Computed values

Crystal & Case & Theory & Remark & Result \\
\hline
a-SiO$_2$ slab with 4.1 surface OH per nm² & (2,4-dimethylpentadienyl)(ethylcyclopentadienyl)ruthenium adsorbed on a full inhibitor layer of (dimethylamino)trimethylsilane (bound by SiMe3(NMe2) + H* → SiC3H9* + C2H7N; 2.8 per nm²), 1.45 nm² periodic slab model & HSE06-D3(BJ)//r2SCAN+rVV10 & not checked against measurements; one patch of a glass that a learned potential made; the slab has a lower form & molecular adsorption energy (negative if bound) -0.61 eV \\
amorphous InGaZnO4 of low density (4.75 g/cm³) & O atom (bonded to 2 Ga and 1 Zn; 3.01 Å from the defect) at interstitial H (charge -1; as H on metal; nearest metals Ga at 1.6 Å, Zn at 2.1 Å, Ga at 3.2 Å, Zn at 3.4 Å and In at 3.7 Å) & HSE06 on r2SCAN geometries & such values missed their lab check; a learned potential made the glass; usually not the lowest form at this charge; the sign means little, as η is near 1 & quadrupole coupling C_Q of ¹⁷O 3.75 MHz \\